{"compound": "SrAu2Ga2", "space_group": "P4/nmm", "method": "DFT-r2SCAN", "shear modulus [GPa]": 24, "Young's modulus [GPa]": 65}
{"compound": "Bi24NbSb7Se48", "space_group": "P1", "method": "r2SCAN+rVV10", "shear modulus [GPa]": 9, "Young's modulus [GPa]": 25}
{"compound": "CaPd2Zn9", "space_group": "I41/amd", "method": "DFT-r2SCAN", "shear modulus [GPa]": 21, "Young's modulus [GPa]": 59}
{"compound": "Cu7Ge", "space_group": "Pmmn", "method": "DFT-r2SCAN", "shear modulus [GPa]": 50, "Young's modulus [GPa]": 136}
{"compound": "Hf3Se2", "space_group": "P63/mmc", "method": "DFT-r2SCAN", "shear modulus [GPa]": 77, "Young's modulus [GPa]": 194}
{"compound": "FeZr31N32", "space_group": "Pm-3m", "method": "DFT-r2SCAN", "shear modulus [GPa]": 157, "Young's modulus [GPa]": 393}
{"compound": "HoTi2Al4", "space_group": "I4/mmm", "method": "DFT-r2SCAN", "shear modulus [GPa]": 70, "Young's modulus [GPa]": 171}
{"compound": "monoclinic NbTe2", "method": "r2SCAN+D4", "shear modulus [GPa]": 24, "Young's modulus [GPa]": 60}
{"compound": "Ba5Cr5O14", "space_group": "P-3m1", "method": "DFT-r2SCAN", "shear modulus [GPa]": 52, "Young's modulus [GPa]": 133}
{"compound": "Sc5N4", "space_group": "R-3m", "method": "DFT-PBEsol", "shear modulus [GPa]": 96, "Young's modulus [GPa]": 238}
{"compound": "Mn5GeSi2", "space_group": "Cmcm", "method": "DFT-r2SCAN", "shear modulus [GPa]": 81, "Young's modulus [GPa]": 205}
{"compound": "CaMgFe2Ti2(PO4)6", "space_group": "R3", "method": "r2SCAN+U", "shear modulus [GPa]": 61, "Young's modulus [GPa]": 159}
{"compound": "ordered CdTe0.875S0.125", "space_group": "F-43m", "method": "r2SCAN+rVV10", "shear modulus [GPa]": 14, "Young's modulus [GPa]": 37}
{"compound": "TaNb2Te6", "space_group": "C2/m", "method": "r2SCAN+rVV10", "shear modulus [GPa]": 26, "Young's modulus [GPa]": 64}
{"compound": "Rb2Hf3Te6", "space_group": "C2/m", "method": "r2SCAN+rVV10", "shear modulus [GPa]": 19, "Young's modulus [GPa]": 48}
{"compound": "LaIrIn2", "space_group": "Cmcm", "method": "DFT-r2SCAN", "shear modulus [GPa]": 27, "Young's modulus [GPa]": 74}
{"compound": "tetragonal PbTiO3", "space_group": "P4mm", "method": "DFT-PBEsol", "shear modulus [GPa]": 41, "Young's modulus [GPa]": 104, "expt.": "Young's modulus = 81 GPa (298 K)"}
{"compound": "Ni8GaAs2", "space_group": "Immm", "method": "DFT-PBEsol", "shear modulus [GPa]": 68, "Young's modulus [GPa]": 182}
{"compound": "Nb36Ga17GeC18", "space_group": "P-6m2", "method": "DFT-r2SCAN", "shear modulus [GPa]": 111, "Young's modulus [GPa]": 277}
{"compound": "Sr3GeN3", "space_group": "R-3", "method": "r2SCAN+rVV10", "shear modulus [GPa]": 44, "Young's modulus [GPa]": 109}
{"compound": "C4O2N10", "space_group": "P212121", "method": "r2SCAN+rVV10", "shear modulus [GPa]": 7, "Young's modulus [GPa]": 19}
{"compound": "α-SrCN2", "method": "DFT-r2SCAN", "shear modulus [GPa]": 17, "Young's modulus [GPa]": 47}
{"compound": "TiIrGe", "space_group": "Pnma", "method": "DFT-r2SCAN", "shear modulus [GPa]": 82, "Young's modulus [GPa]": 217}
{"compound": "BiSeS5", "space_group": "P1", "method": "r2SCAN+rVV10", "shear modulus [GPa]": 6, "Young's modulus [GPa]": 15}
{"compound": "Bi5In2O12", "space_group": "C2/m", "method": "DFT-r2SCAN", "shear modulus [GPa]": 35, "Young's modulus [GPa]": 95}
{"compound": "YSn2", "space_group": "Cmcm", "method": "DFT-r2SCAN", "shear modulus [GPa]": 41, "Young's modulus [GPa]": 100}
{"compound": "Ca2HfO4", "space_group": "Pbca", "method": "DFT-r2SCAN", "shear modulus [GPa]": 68, "Young's modulus [GPa]": 175}
{"compound": "Sc8Ti9SnB36", "space_group": "R-3m", "method": "DFT-r2SCAN", "shear modulus [GPa]": 224, "Young's modulus [GPa]": 500}
{"compound": "GdRh3B2", "space_group": "P6/mmm", "method": "r2SCAN+rVV10", "shear modulus [GPa]": 77, "Young's modulus [GPa]": 206}
{"compound": "CaPtGa4", "space_group": "Cmcm", "method": "r2SCAN+rVV10", "shear modulus [GPa]": 42, "Young's modulus [GPa]": 108}
{"compound": "Ba2AlGe2", "space_group": "C2/m", "method": "DFT-r2SCAN", "shear modulus [GPa]": 22, "Young's modulus [GPa]": 54}
{"compound": "ZrTa3N6", "space_group": "P21/m", "method": "DFT-r2SCAN", "shear modulus [GPa]": 150, "Young's modulus [GPa]": 386}